DFT results

Q: What does r²SCAN give for an O atom (bonded to 4 In; 3.94 Å from the defect) at interstitial H (charge -1; as a hydroxyl; nearest metals In at 2.6 Å, In at 2.6 Å, Zn at 2.8 Å, In at 2.9 Å and Zn at 3.1 Å) in amorphous In-Ga-Zn oxide (In:Ga:Zn = 2:1:2) (remark: not checked against measurements; a learned potential made the glass; it may ionize in a larger cell; metals trap two of the electrons, and in HSE06 such forms are almost never as stable as charge +1; without the cell's charged background, about 0.2 eV higher per unit of positive charge; with the core hole its sign may differ)?
A: The initial-state O 1s binding energy relative to the average for oxygen in the defect-free film is 0.19 eV and the initial-state oxygen 1s core-electron binding energy minus that of the same atom without the defect is 0.03 eV.

Q: What does HSE give for a complex of a substitutional arsenic impurity and a substitutional carbon impurity (AsGe–CGe) in Ge (germanium) (net magnetization 1 μB (q = 0), 0 μB (q = -1)) (remark: the pair isn't bound at some charges; from an extrapolated curve; such barriers missed their lab check, and real ones can be far lower)?
A: The electron capture barrier Eb (classical, CCD, initial charge state q = 0) is 0.01 eV and the classical barrier to hole trapping by the defect in charge state -1, from configuration-coordinate curves is 0.47 eV.

Q: What does r²SCAN give for BAs (space group F-43m) (in biaxial tension in (100), equal strains in the plane, free along its normal)?
A: The average biaxial true stress at 0.8% equibiaxial strain is 2.51 GPa, the average biaxial true stress at 2% equibiaxial strain is 5.98 GPa, the average biaxial true stress at 4% equibiaxial strain is 11.1 GPa, the average biaxial true stress at 6% equibiaxial strain is 15.4 GPa, the average biaxial true stress at 8% equibiaxial strain is 19.0 GPa and the average biaxial true stress at 10% equibiaxial strain is 21.9 GPa.

Task: estimate the HSE result for a complex of substitutional niobium on the hafnium site and an oxygen vacancy (NbHf–VO) in monoclinic hafnium(IV) oxide (space group P2_1/c) (charge 0, spin 1/2, on the O site with 4 Hf at a mean 2.20 Å, about C1 symmetry, nucleus: Hf with 7 O at 2.04 to 2.24 Å, 3.56 Å from the atom with the most spin) (remark: hardly checked against measurements for such a metal; the isotropic part lacks core polarization).
Answer: smallest-magnitude principal value of the ¹⁷⁷Hf hyperfine tensor 8.49 MHz, ¹⁷⁷Hf principal hyperfine coupling constant (middle by magnitude) 9.13 MHz and ¹⁷⁷Hf HFC principal value Aii (greatest in magnitude) 9.95 MHz